First-principles data

When a coherent, periodic (111) multilayer of perovskite-phase CaTiO3 and CaHfO3 (alternating layers 2 and 2 cation planes thick, mechanically free) is calculated with LDA (remark: not checked against measurements), the formation energy relative to 0.5 perovskite CaTiO3 + 0.5 perovskite CaHfO3 is 68.4 meV per formula unit.